We ran HSE on triclinic C₁₃H₂₀ClN₃O₂ (space group #2) and found that its calculated band gap is 3.97 eV.

We ran HSE on Na3Tl3CoO8 (space group R-3m) and found that its calculated band gap is 1.83 eV.

When LuYN2 (space group R-3m) is calculated with HSE, the calculated band gap is 0.97 eV.

When trigonal AsBaO₆Te (space group #149) is calculated with HSE, the calculated band gap is 0.09 eV.

We ran HSE on hexagonal K₆MgS₄ (space group #186) and found that its calculated band gap is 3.37 eV.

We ran r2SCAN+rVV10 on hexagonal AgAuBa₂P₂ (space group #187) and found that its calculated band gap is 0.00 eV.

We ran r2SCAN+rVV10 on Rb2Ag2ZrSe4 (space group C222) and found that its calculated band gap is 2.08 eV.

We ran HSE on monoclinic As₂BiP₃Sc₆ (space group #12) and found that its calculated band gap is 0.00 eV.

When trigonal AgCs₂I₆Nd (space group #164) is calculated with HSE (remark: 4f levels left out), the calculated band gap is 3.26 eV.

We ran r²SCAN on rhombohedral Am₆O₁₂Re (space group #148) and found that its calculated band gap is 0.00 eV.

When monoclinic PtS₅Y₆ (space group #12) is calculated with HSE, the calculated band gap is 0.00 eV.

We ran HSE on monoclinic FO₁₁V₆ (space group #5) and found that its calculated band gap is 0.21 eV.

We ran HSE on Sr2NpZrS6 (space group P21/c) and found that its calculated band gap is 2.48 eV.

We ran HSE on monoclinic C₁₀H₁₂N₈S₂Zn (space group #15) and found that its calculated band gap is 5.15 eV.

We ran HSE on WO3 (space group Pnma) and found that its calculated band gap is 2.09 eV. In experiments on WO3 (P21/c), the band gap is 2.7 eV (n-type).

We ran HSE on Ra3Fe2O8 (space group R-3m) and found that its calculated band gap is 1.65 eV.

We ran HSE on Zn3TeO6 (space group C2/c) and found that its calculated band gap is 3.24 eV.

When trigonal Na₂O₇V₃ (space group #147) is calculated with HSE, the calculated band gap is 3.71 eV.

We ran HSE on rhombohedral F₈K₃Rb₃Zn (space group #166) and found that its calculated band gap is 6.49 eV.

When monoclinic Pd(NO₃)₂·2H₂O (space group #14) is calculated with HSE, the calculated band gap is 3.88 eV.

We ran HSE on rhombohedral LiS₈Tl₃Zr₃ (space group #166) and found that its calculated band gap is 1.40 eV.

We ran HSE on orthorhombic InNbO₄ (space group #65) and found that its calculated band gap is 3.58 eV.

When monoclinic AgCl₆HRb₂ (space group #14) is calculated with HSE, the calculated band gap is 1.98 eV.

We ran r2SCAN+rVV10 on monoclinic ordered CsLiPS₃ (space group #12) and found that its calculated band gap is 2.93 eV.